| crystal | space group | case | functional | calculated band gap [eV] | measured |
|---|---|---|---|---|---|
| Ag4PdMg5 | - | (101)-oriented slab, approx. thickness: 13 Å, orientation: {510} (parent cubic basis), substitution: Au for outermost Ag | HSE06 hybrid DFT | 0.00 | - |
| RuLaGe(1 0 0) slab | No. 129 | 8.6 Å thick film | HSE06 hybrid DFT | 0.00 | - |
| TlCuTe2 | No. 43 | - | SOGGA | 0.00 | TlCuTe2 (phase not stated): band gap = 0.9 eV |
| PbCa3H2(1 1 0) slab | No. 63 | 6.9 Å thick film | HSE06 hybrid DFT | 0.00 | - |